DFT results

neutral hydrolysis of the Si(OH)2-Si backbond in water on an edge of the H-capped Si10 cage model of Si(100), 3 additional explicit water molecules, pure water, direct pathway without an adduct
functional: LC-ωPBE-D3(BJ)/SMD//B3LYP-D4
remark: this method missed its lab check; the change with temperature is unreliable
log10 of the per-bond transition state theory rate in s⁻¹ at 80 °C in pure H2O: -0.6
log10 of the per-bond transition state theory rate in s⁻¹ at 160 °C in pure H2O: 0.3